Calculated properties

r²SCAN predicts that the (123) surface of Ta6Mo5Fe (space group Immm) has an electron work function of 4.6 eV.
r²SCAN predicts that the (311) face of tetragonal Sc<sub>2</sub>Ir<sub>5</sub>AlB<sub>2</sub> (space group P4/mbm) has an electron work function of 4.6 eV.
r2SCAN+D4 gives the (01-12) face of trigonal Y<sub>3</sub>C (space group P-3m1) an electron work function of 3.0 eV.
r²SCAN gives the (10-10) surface of D019 WCo3 (space group P63/mmc) an electron work function of 4.7 eV.
r²SCAN gives the (10-11) face of NiAs-type NbS an electron work function of 3.6 eV.
r²SCAN predicts that the (10-14) surface of Ba6Ga5N (space group R-3c) has an electron work function of 2.3 eV.
r²SCAN gives the (10-12) surface of GaTi3N2 (space group P63/mmc) an electron work function of 3.4 eV.
r²SCAN gives the (112) surface of Y2Ru5Ga9 (space group I4/mmm) an electron work function of 3.8 eV.
r²SCAN predicts that the (001) face of orthorhombic ScIrCu (space group Imma) has an electron work function of 3.9 eV.
r²SCAN predicts that the (10-11) face of rhombohedral Ca<sub>3</sub>Cu<sub>2</sub>Al<sub>7</sub> (space group R-3m) has an electron work function of 3.0 eV.
r²SCAN gives the (02-21) face of rhombohedral YScO<sub>2</sub> (space group R-3m) an electron work function of 2.6 eV.
r²SCAN predicts that the (310) face of monoclinic Ni<sub>3</sub>Ge<sub>4</sub> (space group C2/m) (no spin) has an electron work function of 4.6 eV.
r²SCAN gives the (001) face of tetragonal Ta<sub>4</sub>GeB (space group P4/mcc) an electron work function of 4.8 eV.
r²SCAN predicts that the (11-3) face of monoclinic LaPt<sub>2</sub>Al<sub>3</sub> (space group C2/m) has an electron work function of 4.0 eV.
r²SCAN gives the (001) face of monoclinic Hf<sub>3</sub>FeGe<sub>3</sub> (space group C2/m) an electron work function of 3.9 eV.
r²SCAN predicts that the (321) face of D8m V<sub>5</sub>Si<sub>3</sub> has an electron work function of 4.2 eV.